tetragonal HfO6Pb2Sn in P4/mmm; PET-OMAD-S (machine-learned potential); volume per atom: 13.7 Å³ per atom
orthorhombic titanium disulfide in Pca21; GGA-PBE; directionally averaged hole effective mass (harmonic mean): 0.443 m₀
ScNbO4 in P-4m2; GGA-PBE (remark: doubtful); conduction-band effective mass: 0.62 m₀
orthorhombic HfS4Sn in Cmmm, +1.5% uniaxial strain along [100]; GGA-PBEsol; calculated band-gap energy: 0.00 eV
PbSnTe2 in Pmma, -1% biaxial strain in the (001) plane; GGA-PBE (remark: doubtful); average DOS within approximately ±0.2 eV of the Fermi level: 0.094 states/eV per atom
cubic BrNaO6Sr2 in Fm-3m; MACE-MPA-0 (machine-learned potential); volume per atom: 12.8 Å³ per atom
trigonal CdPbSSe in P3m1; HSE06; calculated smallest valence-to-conduction band gap at the same k-point: 2.333 eV
orthorhombic CdMgO4Zn2 in Amm2, -2.4% biaxial strain in the (001) plane; PBEsol+D3; directionally averaged hole effective mass (harmonic mean): 0.507 m₀; E_strain: 8.902 meV per atom; average in-plane normal stress (+ tensile, − compressive): -4.541 GPa